Simulation summary

At the BEEF-vdW level, the (100) surface of Ni4InSn6 [I-42m] (10.1 Å film) (remark: doubtful: it includes the strain energy of another functional's geometry) shows a specific surface energy of 0.69 J/m².

According to r2SCAN, the (001) surface of KGaH2 [Cmcm] (13.5 Å film) has an ionization energy of 2.84 eV.